Simulation summary

a-InGaZnO₄ cooled at a rate of 3 × 10¹² K/s, O atom (neighbours Ga at 1.87 Å (which has 4 O), In at 2.17 Å (5 O), In at 2.20 Å (5 O), Zn at 2.36 Å (4 O)), quenched sample no. 3, free of defects by LAK ΔSCF on r2SCAN geometries (remark: not checked against measurements; a learned potential made the glass) => ΔEB(O 1s) with respect to the pristine-film O average -0.15 eV